Simulation summary

Compound  Symmetry  System  Theory  Remark  Substitutional energy [eV]
intermetallic Mg5IrPd4  P4/mmm  substitutional copper on the iridium site, substituted fraction x = 1/4  PET-OMat-S (machine-learned potential)  -  0.27
ThRhSb  F-43m  Te substituting for Sb, 1 in 8  GGA-PBEsol  -  0.28
titanium monoaluminide  P3m1  substitutional niobium on the titanium site (site 1 of 5), substituted fraction x = 1/20  GGA-PBEsol  -  0.29
Ruddlesden-Popper dibarium stannate  I4/mmm  substitutional lithium on the tin site, substituted fraction x = 1/5  MACE-MPA-0+D3(BJ) (machine-learned potential)  -  4.68
Ti4MnCu  P4/mmm  Zr substituting for Ti (13-fold site), 1 in 16  HSE  -  0.54
InBi  P4/nmm  Ru substituting for In, 1 in 16  SOGGA  doubtful: it includes the strain energy of another functional's geometry  1.29
barium lanthanum ruthenium oxide Ba2LaRuO6  P-1  substitutional strontium on the lanthanum site, substituted fraction x = 1/4  r²SCAN  not the ground state; doubtful  3.08
ordered Hf0.5Ti1.5CN  P4mm  substitutional molybdenum on the titanium site (site 1 of 3), substituted fraction x = 1/12  HSE  doubtful: it includes the strain energy of another functional's geometry  3.19
BaHfS3  Cmmm  Se substituting for S (6-fold site), 1 in 18  HSE  -  0.36
ordered Hf0.8Ti0.2C  I4/m  substitutional tantalum on the titanium site, substituted fraction x = 1/4  HSE  -  -0.36
calcium silver fluoride CaAgF4  I4/mcm  substitutional bromine on the fluorine site, substituted fraction x = 1/16  AM05  doubtful: it includes the strain energy of another functional's geometry  2.78
Tl2PdCl3Br  Amm2  substitutional selenium on the bromine site, substituted fraction x = 1/4  mBEEF  doubtful: it includes the strain energy of another functional's geometry  1.84